Simulation summary

PBEsol predicts that LaMn2Ga2 (I4/mmm) (remark: not the ground state) has an average DOS within approximately ±0.2 eV of the Fermi level of 1.033 states/eV per atom, a spin polarization P close to the Fermi level of -40.48 %, a GH of 32.27 GPa, a VRH-averaged elastic modulus E of 85.95 GPa, an elastic constant C11 of 106.9 GPa and an elastic constant C12 of 79.50 GPa.
WC gives ZrAl2Ga (I4/mmm) an average DOS within approximately ±0.2 eV of the Fermi level of 0.313 states/eV per atom and a ⟨vF⟩ of 6.650 10⁵ m/s.
WC predicts that Cu4Zn3Al (I4/mmm) has an average DOS within approximately ±0.2 eV of the Fermi level of 0.213 states/eV per atom.
PBEsol predicts that CuIn3Sb2S2 (P-4m2) has an average DOS within approximately ±0.2 eV of the Fermi level of 0.166 states/eV per atom, a GH of 18.48 GPa, a VRH-averaged elastic modulus E of 49.79 GPa, an elastic constant C11 of 90.99 GPa, an elastic constant C12 of 35.14 GPa and an elastic constant C13 of 45.82 GPa.
BEEF-vdW predicts that Ti3Mn (Immm) (pressurized to 4.5 GPa) has an average DOS within approximately ±0.2 eV of the Fermi level of 0.967 states/eV per atom and a ⟨vF⟩ of 2.689 10⁵ m/s.
PBEsol predicts that Ti2In (Cmcm) ((001) plane strained biaxially by -1.5%) has an average DOS within approximately ±0.2 eV of the Fermi level of 0.988 states/eV per atom, an energy relative to the unstrained structure of 6.539 meV atom⁻¹ and a mean in-plane stress (negative in compression) of -4.104 GPa.
optPBE-vdW predicts that Ta2Nb2C3 (R3m) has an average DOS within approximately ±0.2 eV of the Fermi level of 0.358 states/eV per atom.
HISS gives Ca2PdCuP2 (P-6m2) an average DOS within approximately ±0.2 eV of the Fermi level of 0.155 states/eV per atom.